A W-on-Nb substitution (W_Nb) in Ru3NbSi2 (space group P4/mmm) (1 in 4) was studied in DFT (LDA), where its density of states within about 0.4 eV of the Fermi level equals 0.552 states/eV per atom.

CaSn2S5 (space group Pmmn) was studied in HSE06+D3(BJ) (remark: doubtful: it includes the strain energy of another functional's geometry), where its energy of formation equals -0.97 eV/atom.

Within SevenNet-l3i5+D3(BJ) (machine-learned potential), an Y-on-Ti substitution (Y_Ti) in 1T-TiS2 (1 in 9) is found to have a substitution energy of 0.10 eV.

Within HISS, AgYSe2 (11-20) (space group P-3m1) (8.0 Å film) is found to have a calculated smallest direct gap of 3.039 eV.